[r2SCAN ΔSCF on r2SCAN+rVV10 geometries] OH-terminated amorphous Al₂O₃ (7.2 OH nm⁻²), surface Al atom (bonded to 4 O, and to N of the adsorbate; 1.7 Å below the adsorbate-free surface's top heavy atom) beside intact adsorbed trimethyl(pyrrolidino)silane, θ = 0.90 nm⁻² (remark: its lab check passed, but had no case like this; one small patch, and a learned potential made the glass; the surface is metastable, as it has a lower form; a bond of the surface opens): Al 2p3/2 core-level shift with respect to the substrate line = 0.77 eV, Al 2p3/2 XPS shift due to initial-state effects, measured from the substrate's own peak = 0.82 eV, final-state component of the Al 2p3/2 CLS (referenced to the substrate line) = -0.05 eV
[ωB97X-D3(BJ)] [WF₆···SiH(NH₂)₃]‡ transition state on the gas-phase pathway to WHF₅ + SiF(NH₂)₃, singlet path; second reactant: a molecular model of a hydride on nitride; surface modeled: silicon nitride: d(W–F) of the breaking bond = 2.01 angstrom, Mayer bond order (MBO) of the W–F bond being broken = 0.64, d(Si–H) of the breaking bond = 1.63 angstrom, Mayer bond order (MBO) of the Si–H bond being broken = 0.44, d(W–H) of the forming bond = 1.82 angstrom, Mayer bond order of the forming W-H bond = 0.49
[r2SCAN+rVV10] Si₂₈B₆P₄O₇₅ model of BPSG with three B and two P for every 14 Si, reaction P-O + H2 → P-H + H-O of one molecule with one P-O bond, at one 1.58 Å bond picked for a low transition state, with the attacked P bonded to 4 O, and the leaving O to 1 P and 1 Si at an angle of 122° to the bond, with the molecule beside it, before it reacts (remark: the glass is a bond-switching model): net atomic charge on the attacked P (Bader) = 3.74 e, AIM charge on the departing oxygen atom = -1.59 e, partial charge (Bader) on the attacking H of the molecule = 0.00 e, net atomic charge of the transferred H from Bader analysis = 0.00 e
[RPBE//rev-vdW-DF2] surface reaction BH₂N(C(CH₃)(NCH₃))(CH₃)(ads) → Me-amd(ads) + BH₂(ads) on Ru(101̄5), Me-amd: N,N'-dimethylacetamidinate (remark: not checked against measurements): reaction energy with each species adsorbed separately = -0.69 eV